With r2SCAN meta-GGA, we obtain for an O atom (bonded to 1 In, 1 Ga and 1 Zn; 2.58 Å from the defect) at interstitial H (charge -1; as H on metal; nearest metals Ga at 1.8 Å, In at 1.9 Å, Ga at 2.6 Å, In at 2.8 Å and Zn at 3.5 Å) in amorphous InGaZnO4 (cooled at 3 K/ps) (remark: not checked against measurements; a learned potential made the glass; usually not the lowest form at this charge; includes a lasting rearrangement of the glass; without the cell's charged background, about 0.2 eV higher per unit of positive charge; with the core hole its sign may differ) an initial-state O 1s binding energy relative to the average for oxygen in the defect-free film of -0.29 eV and an initial-state O 1s core-level binding energy shift relative to the same atom in the defect-free structure of 0.01 eV.
With r2SCAN meta-GGA, we obtain for an O atom (bonded to 1 In and 2 Ga; 3.37 Å from the defect) at interstitial H (charge -1; as a hydroxyl; nearest metals Zn at 2.4 Å, Ga at 2.5 Å, Zn at 2.6 Å, Ga at 2.6 Å and In at 3.1 Å) in amorphous phase of In-Ga-Zn-O with 1:4:1 cation stoichiometry (remark: not checked against measurements; a learned potential made the glass; metals trap two of the electrons, and in HSE06 such forms are almost never as stable as charge +1; includes a lasting rearrangement of the glass; without the cell's charged background, about 0.2 eV higher per unit of positive charge; with the core hole its sign may differ) an initial-state O 1s binding energy relative to the average for oxygen in the defect-free film of -0.28 eV and an initial-state O 1s core-level binding energy shift relative to the same atom in the defect-free structure of 0.07 eV.
Calculations on an O atom (bonded to 3 In and 1 Ga; 2.85 Å from the defect) at an O vacancy with one H 3.2 Å away (charge -1; as H on metal; the missing O was bonded to 1 In and 2 Ga; the metals nearest to the vacant site are In at 1.7 Å, Ga at 1.7 Å, Ga at 2.2 Å, Ga at 2.6 Å and Ga at 3.5 Å) in amorphous indium gallium oxide with an atomic In:Ga ratio of 1:1 with r2SCAN meta-GGA (remark: not checked against measurements; a learned potential made the glass; metals trap two of the electrons, and in HSE06 such forms are almost never as stable as charge +1; includes a lasting rearrangement of the glass; without the cell's charged background, about 0.2 eV higher per unit of positive charge; with the core hole its sign may differ) yield an initial-state O 1s binding energy relative to the average for oxygen in the defect-free film of 0.42 eV and an initial-state O 1s core-level binding energy shift relative to the same atom in the defect-free structure of 0.03 eV.
Calculations on an O atom (bonded to 2 In and 2 Ga; 2.84 Å from the defect) at an O vacancy holding one H (charge -1; as H on metal; the missing O was bonded to 3 In and 1 Ga; nearest metals In at 1.9 Å, Ga at 2.1 Å, In at 2.1 Å, In at 2.6 Å and In at 3.3 Å) in amorphous indium gallium oxide with an atomic In:Ga ratio of 2:1 with r2SCAN meta-GGA (remark: not checked against measurements; a learned potential made the glass; the structure isn't a minimum in HSE06; it may ionize in a larger cell; metals trap two of the electrons, and in HSE06 such forms are almost never as stable as charge +1; without the cell's charged background, about 0.2 eV higher per unit of positive charge; with the core hole its sign may differ) yield an initial-state O 1s binding energy relative to the average for oxygen in the defect-free film of 0.65 eV and an initial-state O 1s core-level binding energy shift relative to the same atom in the defect-free structure of -0.24 eV.
Calculations on an O atom (bonded to 3 In; to 4 In without the defect; 1.98 Å from the defect) at an O vacancy (charge +2; the missing O was bonded to 3 In; nearest metals In at 2.2 Å, In at 2.3 Å, In at 2.4 Å, Ga at 3.6 Å and Ga at 3.8 Å) in amorphous indium gallium oxide with an atomic In:Ga ratio of 3:1 with r2SCAN meta-GGA (remark: not checked against measurements; a learned potential made the glass; includes a lasting rearrangement of the glass; without the cell's charged background, about 0.2 eV higher per unit of positive charge; with the core hole its sign may differ) yield an initial-state O 1s binding energy relative to the average for oxygen in the defect-free film of 0.40 eV and an initial-state O 1s core-level binding energy shift relative to the same atom in the defect-free structure of 0.73 eV.
Calculations on an O atom (bonded to 1 In and 2 Ga; 2.46 Å from the defect) at an O vacancy holding one H (charge -1; as H on metal; the missing O was bonded to 1 In and 2 Ga; nearest metals Ga at 1.4 Å, Ga at 1.6 Å, In at 2.4 Å, Ga at 2.8 Å and Ga at 3.4 Å) in amorphous indium gallium oxide with an atomic In:Ga ratio of 1:5 with r2SCAN meta-GGA (remark: not checked against measurements; a learned potential made the glass; metals trap two of the electrons, and in HSE06 such forms are almost never as stable as charge +1; without the cell's charged background, about 0.2 eV higher per unit of positive charge; with the core hole its sign may differ) yield an initial-state O 1s binding energy relative to the average for oxygen in the defect-free film of -0.59 eV and an initial-state O 1s core-level binding energy shift relative to the same atom in the defect-free structure of -0.13 eV.
Calculations on an O atom (bonded to 1 In and 3 Ga; 2.84 Å from the defect) at an O vacancy holding one H (charge -1; as H on metal; the missing O was bonded to 3 In and 1 Ga; nearest metals Ga at 1.8 Å, In at 2.2 Å, In at 2.4 Å, In at 2.7 Å and Ga at 2.8 Å) in amorphous indium gallium oxide with an atomic In:Ga ratio of 1:2 with r2SCAN meta-GGA (remark: not checked against measurements; a learned potential made the glass; metals trap two of the electrons, and in HSE06 such forms are almost never as stable as charge +1; includes a lasting rearrangement of the glass; without the cell's charged background, about 0.2 eV higher per unit of positive charge; with the core hole its sign may differ) yield an initial-state O 1s binding energy relative to the average for oxygen in the defect-free film of 0.13 eV and an initial-state O 1s core-level binding energy shift relative to the same atom in the defect-free structure of 0.07 eV.
Calculations on an O atom (bonded to 2 In and 2 Zn; 3.11 Å from the defect) at an O vacancy holding one H (charge -1; as H on metal; the missing O was bonded to 2 In and 2 Zn; nearest metals Zn at 1.9 Å, In at 2.1 Å, Zn at 2.7 Å, In at 3.0 Å and Ga at 3.2 Å) in amorphous phase of In-Ga-Zn-O with 1:1:2 cation stoichiometry with r2SCAN meta-GGA (remark: not checked against measurements; a learned potential made the glass; metals trap two of the electrons, and in HSE06 such forms are almost never as stable as charge +1; without the cell's charged background, about 0.2 eV higher per unit of positive charge; with the core hole its sign may differ) yield an initial-state O 1s binding energy relative to the average for oxygen in the defect-free film of 0.39 eV and an initial-state O 1s core-level binding energy shift relative to the same atom in the defect-free structure of 0.34 eV.
With r2SCAN meta-GGA, we obtain for an O atom (bonded to 3 Ga; 3.93 Å from the defect) at interstitial H (charge +1; as a hydroxyl; nearest metals Ga at 2.3 Å, Ga at 2.3 Å, Ga at 2.5 Å, Ga at 3.3 Å and Ga at 3.3 Å) in amorphous gallium zinc oxide with an atomic Ga:Zn ratio of 5:1 (remark: not checked against measurements; a learned potential made the glass; without the cell's charged background, about 0.2 eV higher per unit of positive charge; with the core hole its sign may differ) an initial-state O 1s binding energy relative to the average for oxygen in the defect-free film of 0.01 eV and an initial-state O 1s core-level binding energy shift relative to the same atom in the defect-free structure of 0.07 eV.
Calculations on an O atom (bonded to 2 In and 1 Zn; 3.37 Å from the defect) at an O vacancy with one H 3.6 Å away (charge -1; as H on metal; the missing O was bonded to 1 In and 3 Zn; the metals nearest to the vacant site are In at 2.0 Å, Zn at 2.1 Å, In at 2.4 Å, In at 2.6 Å and Zn at 3.1 Å) in amorphous In-Zn oxide (In:Zn = 1:1) with r2SCAN meta-GGA (remark: not checked against measurements; a learned potential made the glass; it may ionize in a larger cell; metals trap two of the electrons, and in HSE06 such forms are almost never as stable as charge +1; without the cell's charged background, about 0.2 eV higher per unit of positive charge; with the core hole its sign may differ) yield an initial-state O 1s binding energy relative to the average for oxygen in the defect-free film of -0.49 eV and an initial-state O 1s core-level binding energy shift relative to the same atom in the defect-free structure of 0.15 eV.
With r2SCAN meta-GGA, we obtain for an O atom (bonded to 1 In and 3 Zn; 2.89 Å from the defect) at an O vacancy holding one H (charge +1; as H on metal; the missing O was bonded to 2 In and 2 Zn; nearest metals Zn at 1.7 Å, In at 2.0 Å, In at 2.6 Å, Zn at 2.8 Å and Zn at 3.0 Å) in amorphous phase of In-Ga-Zn-O with 5:1:6 cation stoichiometry (remark: not checked against measurements; a learned potential made the glass; without the cell's charged background, about 0.2 eV higher per unit of positive charge; with the core hole its sign may differ) an initial-state O 1s binding energy relative to the average for oxygen in the defect-free film of -0.07 eV and an initial-state O 1s core-level binding energy shift relative to the same atom in the defect-free structure of 0.01 eV.
With r2SCAN meta-GGA, we obtain for an O atom (bonded to 1 Ga and 2 Zn; 3.03 Å from the defect) at an O vacancy holding two H (charge 0; as two H on metals; the missing O was bonded to 1 Ga and 3 Zn; nearest metals Zn at 2.0 Å, Ga at 2.2 Å, Zn at 2.3 Å, Zn at 2.3 Å and Ga at 3.3 Å) in amorphous gallium zinc oxide with an atomic Ga:Zn ratio of 1:2 (remark: not checked against measurements; a learned potential made the glass; with the core hole its sign may differ) an initial-state O 1s binding energy relative to the average for oxygen in the defect-free film of -0.12 eV and an initial-state O 1s core-level binding energy shift relative to the same atom in the defect-free structure of 0.29 eV.